{"formula": "cubic calcium copper iridium oxide (CaCu3Ir4O12)", "sg": "Im-3", "case": "silver substituting for copper (Ag_Cu), sublattice concentration 1/6", "xc": "r²SCAN", "unit-cell parameter a [Å]": 7.478, "⟨d_NN⟩ (dopant site, 4-fold coordination) [Å]": 2.040, "change in average atomic volume [%]": 1.324}
{"formula": "monoclinic calcium platinum germanide (Ca3Pt2Ge3)", "sg": "P2_1/m", "xc": "HSE", "average DOS within approximately ±0.4 eV of the Fermi level [states/eV per atom]": 0.398}
{"formula": "cubic barium iron tungsten oxide (Ba2FeWO6)", "sg": "Fm-3m", "case": "bismuth substituting for iron (Bi_Fe), sublattice concentration 1/4", "xc": "GGA-PBEsol", "substitution energy E_sub [eV]": 2.74}
{"formula": "tetragonal zinc tin selenide (Zn2SnSe4)", "sg": "P-42m", "case": "neutral zinc vacancy defect (Vac_Zn), 28 atoms per supercell", "xc": "HLE16", "M_tot per cell [Bohr magnetons]": 2, "highest spin moment of any atom [Bohr magnetons]": 0.359}
{"formula": "Mg3TiRh4", "sg": "R-3m", "case": "(11-20) surface, 10.9 Å film", "xc": "GGA-PBEsol", "average DOS within approximately ±0.2 eV of the Fermi level [states/eV per atom]": 0.492}
{"formula": "hexagonal CuS", "xc": "r²SCAN", "unit-cell parameter a [Å]": 3.771, "lattice parameter c [Å]": 16.33, "measured": "a = 3.8, c = 16.43 Å"}
{"formula": "rhombohedral lead cadmium tin sulfide (Pb3CdSnS5)", "sg": "R3m", "case": "(11-20) facet, thickness t = 6.1 Å", "xc": "GGA-PBEsol", "ionisation energy [eV]": 4.33}
{"formula": "trigonal PtSnS2Te2", "sg": "P3m1", "xc": "r²SCAN+D3(BJ)", "average DOS within approximately ±0.4 eV of the Fermi level [states/eV per atom]": 0.249}
{"formula": "SnGe7Se7Te", "sg": "Pm", "case": "neutral Ge-on-Se antisite (site 2 of 7), 32-atom cell", "xc": "LDA", "calculated HOMO-LUMO gap [eV]": 0.000}
{"formula": "Zr2PtNi2", "sg": "P4/mbm", "case": "Pd substituting for Pt, 1 in 6", "xc": "PET-OMat-S (machine-learned potential)", "substitution energy E_sub [eV]": 0.65}
{"formula": "orthorhombic Co2Zr2TiHfSi4", "sg": "C222", "xc": "HSE", "E_f [eV/atom]": -0.58}
{"formula": "tetragonal Al2SiSe(110) surface", "sg": "I-42d", "case": "thickness t = 10.1 Å", "xc": "r²SCAN+D3(BJ)", "remark": "doubtful: it includes the strain energy of another functional's geometry", "surface energy [J/m^2]": 0.91}
{"formula": "trigonal Ti2WRu6Al3 intermetallic", "sg": "P-3m1", "case": "silver substituting for titanium (Ag_Ti), sublattice concentration 1/6", "xc": "GGA-PBEsol", "average DOS within approximately ±0.4 eV of the Fermi level [states/eV per atom]": 0.346}
{"formula": "monoclinic YK2SbS4", "sg": "P2/m", "case": "neutral yttrium antisite on the antimony site (Y_Sb), 32-atom supercell, elemental reference states", "xc": "r²SCAN+D3(BJ)", "ΔE_f [eV]": -5.65}
{"formula": "monoclinic Al3As2Sb", "sg": "Pm", "case": "neutral antimony vacancy defect (Vac_Sb) (site 1 of 2), 48 atoms per supercell", "xc": "GGA-PBEsol", "M_tot per cell [Bohr magnetons]": 1, "highest spin moment of any atom [Bohr magnetons]": 0.148}
{"formula": "tiemannite (HgSe)", "xc": "r²SCAN+rVV10", "E_f [eV/atom]": -0.23, "measured": "formation enthalpy -10.35 kcal/mol, or -0.2244 eV/atom (298 K)"}
{"formula": "monoclinic In2La2Tl3RbO8", "sg": "C2/m", "xc": "GGA-PBEsol", "average volume per atom [Å^3/atom]": 17.1}
{"formula": "MgAg2TiS4", "sg": "I-4", "case": "(100) surface, 5.6 Å film", "xc": "HSE", "average nearest-neighbor distance [Å]": 2.318, "slab thickness d between the centres of the outermost atoms [Å]": 4.379, "shortest nearest-neighbor distance [Å]": 2.251}
{"formula": "trigonal zirconium chromium aluminum carbide (Zr3CrAl2C2)", "sg": "P3m1", "case": "manganese substituting for chromium (Mn_Cr), sublattice concentration 1/4", "xc": "r²SCAN", "average DOS within approximately ±0.4 eV of the Fermi level [states/eV per atom]": 0.366, "spin polarisation near the Fermi level [%]": 8.18, "M_tot per cell [Bohr magnetons]": 8.009, "highest spin moment of any atom [Bohr magnetons]": 2.849}
{"formula": "Ti2GeO6", "sg": "P42/mnm", "case": "Bi substituting for Ti, 1 in 8", "xc": "r²SCAN", "remark": "doubtful", "M_tot per cell [Bohr magnetons]": 0.333, "highest spin moment of any atom [Bohr magnetons]": 0.062}
{"formula": "orthorhombic zirconium rhodium germanide (ZrRhGe)", "sg": "Pnma", "case": "(010) facet, thickness t = 8.0 Å", "xc": "r²SCAN", "average nearest-neighbor distance [Å]": 2.506, "slab thickness d between the centres of the outermost atoms [Å]": 6.723, "shortest nearest-neighbor distance [Å]": 2.387}
{"formula": "orthorhombic lanthanum scandium rhodium germanide (La2ScRh4Ge3)", "sg": "C222", "case": "arsenic substituting for germanium (As_Ge) (5-fold site), sublattice concentration 1/9", "xc": "r²SCAN", "substitution energy E_sub [eV]": -0.38}
{"formula": "tetragonal RuIr6Ga intermetallic", "sg": "P4/mmm", "case": "zinc substituting for gallium (Zn_Ga), sublattice concentration 1/4", "xc": "PET-OMat-S (machine-learned potential)", "substitution energy E_sub [eV]": 0.34}
{"formula": "rhombohedral potassium sodium mercury bromide (KNaHg2Br6)", "sg": "R-3", "case": "neutral sodium vacancy defect (Vac_Na), 40 atoms per supercell", "xc": "r²SCAN", "calculated largest energy gap near the Fermi level [eV]": 2.602, "calculated HOMO-LUMO gap [eV]": 0.000}